First-principles data

Task: estimate the HSE06 ΔSCF on r2SCAN geometries result for Li on Ga's site next to Sc on Ga's site in wurtzite GaN (P63mc) (charge -2, atom: N with 2 Ga at 1.87 Å, 1 Sc at 1.98 Å and 1 Li at 2.04 Å, 2.0 Å from the defect) (remark: such values missed their lab check).
Answer: ΔEB(N 1s) relative to the perfect crystal -2.22 eV

Task: estimate the PBEsol ΔSCF on r2SCAN geometries result for Ge on Al's site next to Hf on Al's site in wurtzite AlN (P63mc) (charge 0, atom: N with 3 Al at 1.80 to 2.00 Å and 1 Hf at 2.00 Å, 2.0 Å from the defect) (remark: such values missed their lab check).
Answer: ΔEB(N 1s) relative to the perfect crystal -1.33 eV